| crystal | symmetry | case | method | remark | result |
|---|---|---|---|---|---|
| Hf$_5$ZrSe$_8$ | P1, No. 1 | -0.5% [001] uniaxial strain | MVS | - | density of states within about 0.4 eV of the Fermi level 0.431 states/eV per atom |
| HfMnRhNi | P$\bar{4}$2m, No. 111 | - | DFT-PBEsol | - | density of states within about 0.4 eV of the Fermi level 0.636 states/eV per atom; spin polarisation near the Fermi level -43.36 %; largest spin moment on one atom 3.555 μB |
| K$_2$AgYb$_3$S$_6$ | C2/m, No. 12 | - | DFT-HSE06 | doubtful: a missing or small moment may come from starting with too little spin, or none | density of states within about 0.4 eV of the Fermi level 0.594 states/eV per atom |
| Zr3SnSe6Te2 | P1 | - | HSE06+D3(BJ) | - | density of states within about 0.4 eV of the Fermi level 0.107 states/eV per atom |
| W3TaS8 | P-6m2 | - | DFT (LDA) | - | density of states within about 0.4 eV of the Fermi level 0.188 states/eV per atom |
| USb$_2$ | P4/nmm, No. 129 | +1.5% [100] uniaxial strain | vdW-DF-cx+SOC | - | density of states within about 0.4 eV of the Fermi level 1.706 states/eV per atom |
| Ni12MgSi3 | P4/mmm | - | DFT-PBEsol | - | density of states within about 0.4 eV of the Fermi level 0.860 states/eV per atom; spin polarisation near the Fermi level -11.23 %; shear modulus (Hill average) 97.15 GPa; Young's modulus (Hill average) 252.8 GPa; elastic constant C11 291.3 GPa; elastic constant C12 170.3 GPa |
| Ge$_3$Sn$_8$C | P3m1, No. 156 | (0001)-plane biaxial strain: +1.5% | DFT-PBEsol | - | density of states within about 0.4 eV of the Fermi level 0.188 states/eV per atom; energy relative to the unstrained cell 3.504 meV/atom; mean in-plane stress, positive in tension 1.398 GPa |
| Ta$_2$NbW$_8$ | C2/m, No. 12 | P = 3 GPa | DFT-r2SCAN | - | density of states within about 0.4 eV of the Fermi level 0.402 states/eV per atom |
| Pt$_3$AuPd$_2$Cu$_6$ | I4mm, No. 107 | (100)-plane biaxial strain: +3% | SG4 | doubtful: the average over energy may be far from the value at the Fermi level itself, and can even change the other way | density of states within about 0.4 eV of the Fermi level 0.841 states/eV per atom |
| Ir$_2$Ni | Fmmm, No. 69 | - | DFT-r2SCAN | - | density of states within about 0.4 eV of the Fermi level 1.167 states/eV per atom |
| Fe$_6$Co$_2$Pt$_3$Ni | Amm2, No. 38 | - | DFT-PBEsol | - | density of states within about 0.4 eV of the Fermi level 1.044 states/eV per atom; spin polarisation near the Fermi level -26.52 %; largest spin moment on one atom 2.716 μB |